DFT results

crystal	theory	remark	thermochemical threshold Eth(0 K) [eV]
gas-phase ion-pair formation e⁻ + AsMe2(NiPr2) → AsMe2⁻ + NiPr2⁺ (rearranged) + e⁻	ωB97M-V//ωB97X-D3(BJ)	not checked against measurements	6.31